{"formula": "tetragonal AlCu₂GaSe₄", "sg": "I4̄", "case": "[001] axis strained uniaxially by -1%", "xc": "MACE-MPA-0 (machine-learned potential)", "V/N [Å³ per atom]": 22.4}